Calculated properties

With HSE12, we obtain for a (110)-oriented surface of ordered Cd0.5Zn0.5O [Cmc21, orthorhombic] (9.1 Å film) (remark: doubtful: it includes the strain energy of another functional's geometry) a surface energy of 0.80 J m-2.
With r²SCAN+SOC, we obtain for a (11-20)-oriented surface of Ba2Pd6AlSb [R-3m, rhombohedral] (10.3 Å film) (remark: doubtful: it includes the strain energy of another functional's geometry) a surface energy of 0.88 J m-2.
Calculations on a (11-20)-oriented surface of HgSbP [P3m1, trigonal] (5.8 Å film) with hybrid DFT (HSE06) (remark: doubtful: it includes the strain energy of another functional's geometry) yield a surface energy of 0.18 J m-2.
With DFT-PBEsol, we obtain for a (100)-oriented surface of Ag7In3 [C2/m, monoclinic] (7.3 Å film) a surface energy of 0.95 J m-2.
With PBEsol+D3(BJ), we obtain for a (001)-oriented surface of ZrGe3 [Cmcm, orthorhombic] (11.5 Å film) a surface energy of 1.68 J m-2.
Calculations on a (11-20)-oriented surface of RbMgSbBr6 [P312, trigonal] (7.1 Å film) with SOGGA (remark: doubtful: it includes the strain energy of another functional's geometry) yield a surface energy of 0.13 J m-2.
Calculations on the (010) surface of Ba3In2Ge2 [Immm] (10.1 Å film) with DFT-PBEsol yield a surface energy of 0.67 J m-2.
With DFT (LDA), we obtain for a (10-10)-oriented surface of Sc3NiAl3Si2 [P-62m, hexagonal] (11.3 Å film) (remark: doubtful: it includes the strain energy of another functional's geometry) a surface energy of 1.65 J m-2.